monoclinic BaPI (Cc), (010) surface, 12.7 Å thick film by PBE0@PBE (remark: doubtful: the cells may differ in a second way, such as a distortion that only some of them made, so their differences needn't come from the stated change) -> calculated VBM–CBM gap 1.29 eV
tetragonal CuSnO2 (P4mm) by PBE+D3(BJ) -> lattice parameter a 3.848 Å, length of lattice vector c 4.129 Å, D_calc 5.819 g/cm^3, mean nearest-neighbour distance 2.032 Å, mean interlayer distance 4.129 Å